Formula, System, Functional, Remark, Result
bare TiN(100) surface, "reaction RuCpEt(CO)2 → Ru(C5H5)(CO)2* + Et* (RuCpEt(CO)2 = dicarbonyl(cyclopentadienyl)(ethyl)ruthenium) at a full inhibitor layer of bis(dimethylamino)dimethylsilane (bound by SiMe2(NMe2)2 → SiC4H12N* + C2H6N*; 1.1 per nm²), less one molecule per cell,, 1.78 nm² supercell, gas pressure 10 Pa", transition-state theory on rev-vdW-DF2//r2SCAN+rVV10, not checked against measurements; its electronic state is in doubt; with estimated vibrations, "Arrhenius activation energy of the reaction from the adsorbed state (250 °C) 0.82 eV; log10 of the rate constant of the reaction from the adsorbed state in s⁻¹ (250 °C) 6.9; log10 of the reverse rate constant in s⁻¹ (250 °C) 0.7; log10 of the forward rate per site in s⁻¹, ignoring the reverse reaction (250 °C) 0.1"
amorphous Al₂O₃ with 7.2 OH/nm², "bis(acetylacetonato)dioxomolybdenum adsorbed on a full inhibitor layer of (dimethylamino)trimethylsilane (bound by SiMe3(NMe2) + H* → SiC3H9* + C2H7N; 2.7 per nm²), less one molecule per cell,, cell footprint 1.11 nm²", optB88-vdW//r2SCAN+rVV10, not checked against measurements; crowded by its periodic images; one patch of a glass that a learned potential made; the slab has a lower form, molecular adsorption energy (negative if bound) -1.83 eV
amorphous HfO₂ with 6.7 OH/nm², "reaction HfCl4 → HfCl3* + Cl* at a full inhibitor layer of imidazole (bound by imidazole + OH* → C3H3N2* + H2O; 3.3 per nm²), cell footprint 1.19 nm²", HSE06-D3(BJ)//r2SCAN+rVV10, not checked against measurements; one patch of a glass that a learned potential made, reaction energy (from the separated reactants to the adsorbed products) -2.02 eV
bare (0001) face of ruthenium, "inhibitor layer of imidazole (bound by imidazole → C3H3N2* + ½ H2), cell footprint 1.57 nm²", RPBE//r2SCAN+rVV10, r2SCAN+rVV10 missed its lab check on layers' densities and losses; this form may be reached only by further steps, saturation coverage (until sites run out or further molecules gain over 1.5 eV less than the first) 4.4 molecules per nm²
a-Si₃N₄ surface at coverages of 4.3 nm⁻² for F and 4.3 nm⁻² for NH, "reaction Ru(EtCp)2 → Ru(EtCp)* + EtCp* (opening one of the surface's Si-N bonds; Ru(EtCp)2 = bis(ethylcyclopentadienyl)ruthenium), 1.16 nm² supercell, gas pressure 10 Pa", transition-state theory on HSE06-D3(BJ)//r2SCAN+rVV10, "r2SCAN+rVV10 missed its lab check on sticking probabilities; crowded by its periodic images; its edge-sharing tetrahedra may be unusually reactive; one patch of a glass that a learned potential made; the product can fall back, so it assumes a further step that takes 1 s; the slab has a lower form; with estimated vibrations", "log10 of the net rate per site in s⁻¹, ignoring competing reactions (150 °C) -34.3; log10 of the net rate per site in s⁻¹, ignoring competing reactions (250 °C) -30.4; log10 of the net rate per site in s⁻¹, ignoring competing reactions (350 °C) -27.7; log10 of the net rate per site in s⁻¹, ignoring competing reactions (450 °C) -25.7"
bare (111) face of copper, "reaction [C2H2N3]* + Ru(tmm)(CO)3 → [C2H2N3]Ru(tmm)(CO)2* + CO (Ru(tmm)(CO)3 = tricarbonyl(trimethylenemethane)ruthenium) at a full inhibitor layer of 1,2,4-triazole (bound by triazole → C2H2N3* + ½ H2; 5.4 per nm²), 1.48 nm² supercell, gas pressure 10 Pa", transition-state theory on optB88-vdW//r2SCAN+rVV10, not checked against measurements; an unconfirmed saddle; with estimated vibrations, Arrhenius activation energy of the reaction from the adsorbed state (250 °C) 1.08 eV; log10 of the rate constant of the reaction from the adsorbed state in s⁻¹ (250 °C) 2.2; log10 of the reverse rate constant in s⁻¹ (250 °C) 6.6; log10 of the reaction probability per collision (250 °C) -10.9
amorphous SiO2 with 4.1 OH per nm², "reaction O-H* + MoO2Cl2 → O-MoO2Cl* + HCl at a full inhibitor layer of (dimethylamino)dimethyl(octyl)silane (bound by SiMe2(nOct)(NMe2) + H* → SiC10H23* + C2H7N; 2.8 per nm²), 1.45 nm² cell, gas at 10 Pa", transition-state theory on HSE06-D3(BJ)//r2SCAN+rVV10, not checked against measurements; an unconfirmed saddle; one patch of a glass that a learned potential made; the separated products may be too high; the slab has a lower form; with estimated vibrations, "log10 of the net rate per site in s⁻¹, ignoring competing reactions (250 °C) -15.0; log10 of the net rate per site in s⁻¹, ignoring competing reactions (400 °C) -11.7; log10 of the net rate per site in s⁻¹, ignoring competing reactions (550 °C) -9.6"
"Mo(110)-(2×1)-O (0.5 ML, threefold hollow sites)", "reaction [C2H6N]* + Ru(EtCp)2 → EtCp* + [C2H6N]Ru(EtCp) (Ru(EtCp)2 = bis(ethylcyclopentadienyl)ruthenium) at a full inhibitor layer of (dimethylamino)trimethylsilane (bound by SiMe3(NMe2) → SiC3H9* + C2H6N*; 1.1 per nm²), 1.82 nm² supercell, gas pressure 10 Pa", transition-state theory on rev-vdW-DF2//r2SCAN+rVV10, "not checked against measurements; a structure isn't fully relaxed; from a constrained structure, not a true saddle; the products lie above the transition state; with estimated vibrations", log10 of the rate constant of the reaction from the adsorbed state in s⁻¹ (250 °C) -16.9